Calculated properties

Ge1 P1 in P-3m1 by HSE06 -> theoretical energy band gap of an isolated layer 1.39 eV
Mn3FeCl8 in C2/m by HSE06 -> theoretical energy band gap of an isolated layer 3.63 eV
B2 O6 Pb2 Sr1 in P-3 by HSE06 -> theoretical energy band gap of an isolated layer 5.03 eV
Cr1 F1 O1 in Pmmn by HSE06 -> theoretical energy band gap of an isolated layer 4.11 eV
copper molybdenum telluride Cu₂MoTe₄ in I-42m by r2SCAN+rVV10 -> theoretical energy band gap of an isolated layer 0.52 eV, theoretical minimum vertical band gap of the free-standing layer 1.00 eV, theoretical monolayer band gap with spin-orbit coupling 0.51 eV
In1 O8 Te2 V1 in P2₁/c by HSE06 -> theoretical energy band gap of an isolated layer 4.68 eV
magnesium cadmium chloride Mg₂CdCl₆ in C2/m by HSE06 -> theoretical energy band gap of an isolated layer 5.99 eV
calcium rhodium boride CaRhB in P4/nmm by r2SCAN+rVV10 -> theoretical energy band gap of an isolated layer 0.00 eV
Hf2 S1 Se3 in Pmn2₁ by r2SCAN+rVV10 -> theoretical energy band gap of an isolated layer 0.97 eV, theoretical minimum vertical band gap of the free-standing layer 1.04 eV, theoretical monolayer band gap with spin-orbit coupling 0.84 eV
FeCl2 in C2/m by HSE06 -> theoretical energy band gap of an isolated layer 3.18 eV
Br1 F2 Gd1 in R-3m by r2SCAN+rVV10 -> theoretical energy band gap of an isolated layer 3.63 eV, theoretical minimum spin-conserving direct band gap of the monolayer 3.73 eV
Ag2 Mg1 P2 S6 in C2/c by HSE06 -> theoretical energy band gap of an isolated layer 3.70 eV